Computed values

Task: estimate the r²SCAN with HSE06 band edges result for interstitial As in ZnInGaO4 (space group R3m) (remark: a lower state may be missing; such peaks were too low in GaN).
Answer: emission peak if radiative (hole capture at charge +1) 1.28 eV

Task: estimate the r²SCAN with HSE06 band edges result for P on Ti's site in Pb2ZrTiO6 (space group R3m) (remark: such peaks were too low in GaN; this method missed its lab check on levels).
Answer: emission peak if radiative (hole capture at charge -1) 1.06 eV

Task: estimate the r²SCAN with HSE06 band edges result for platinum at an interstitial site in sinoite (disilicon dinitride oxide) (remark: a lower state may be missing; such peaks were too low in GaN).
Answer: emission peak if radiative (electron capture at charge +1) 2.56 eV

Task: estimate the r²SCAN with HSE06 band edges result for interstitial Ta in cubic BAs (space group F-43m) (remark: a lower state may be missing; such peaks were too low in GaN).
Answer: emission peak if radiative (hole capture at charge 0) 0.93 eV

Q: What does r²SCAN with HSE06 band edges give for boron substituting for oxygen in trigonal yttrium oxyfluoride (remark: such peaks were too low in GaN)?
A: The emission peak if radiative (hole capture at charge +1) is 2.75 eV.

Q: What does r²SCAN with HSE06 band edges give for germanium substituting for calcium in calcium fluoride (space group Fm-3m, No. 225) (remark: a charge may not be stable; such peaks were too low in GaN)?
A: The emission peak if radiative (hole capture at charge -1) is 5.45 eV.

Q: What does r²SCAN with HSE06 band edges give for O on C's site in C (space group Fd-3m) (remark: a lower state may be missing; such peaks were too low in GaN)?
A: The emission peak if radiative (electron capture at charge +1) is 2.02 eV.

Q: What does r²SCAN with HSE06 band edges + a polaron self-interaction correction give for Hf on Ta's site in ferroelectric LiTaO3 (space group R3c) (remark: such peaks were too low in GaN; this method missed its lab check on levels)?
A: The emission peak if radiative (electron capture at charge 0) is 2.98 eV.

Q: What does r²SCAN with HSE06 band edges give for interstitial Zn in α-Si3N4 (space group P31c) (remark: a lower state may be missing; such peaks were too low in GaN)?
A: The emission peak if radiative (electron capture at charge +2) is 2.33 eV.

Task: estimate the r²SCAN with HSE06 band edges result for interstitial Al in BN (space group F-43m) (remark: a lower state may be missing; the guest may have taken a host atom's site; such peaks were too low in GaN).
Answer: emission peak if radiative (hole capture at charge 0) 2.41 eV

Q: What does r²SCAN with HSE06 band edges give for iron substituting for gallium in cubic gallium(III) phosphide (remark: such peaks were too low in GaN; this method missed its lab check on levels)?
A: The emission peak if radiative (electron capture at charge 0) is 1.15 eV.

Task: estimate the r²SCAN with HSE06 band edges result for Ru on Hf's site in HfSiO4 (space group I41/amd) (remark: such peaks were too low in GaN).
Answer: emission peak if radiative (electron capture at charge 0) 3.16 eV

Task: estimate the r²SCAN with HSE06 band edges result for palladium substituting for titanium in rutile (titania) (remark: a charge may not be stable; such peaks were too low in GaN).
Answer: emission peak if radiative (hole capture at charge -1) 1.24 eV

Task: estimate the r²SCAN with HSE06 band edges + a polaron self-interaction correction result for indium substituting for strontium in orthorhombic SBT (space group Cmc21, No. 36) (remark: a charge may not be stable; such peaks were too low in GaN; this method missed its lab check on levels).
Answer: emission peak if radiative (hole capture at charge 0) 1.91 eV

Task: estimate the r²SCAN+rVV10 with HSE06 band edges result for boron substituting for selenium in GeAsSe (space group Pnna, No. 52) (remark: such peaks were too low in GaN).
Answer: emission peak if radiative (hole capture at charge -1) 1.03 eV

Q: What does r²SCAN with HSE06 band edges give for cobalt at an interstitial site in 4H-silicon carbide (space group P63mc, No. 186) (remark: a lower state may be missing; a charge may not be stable; such peaks were too low in GaN)?
A: The emission peak if radiative (hole capture at charge 0) is 1.08 eV.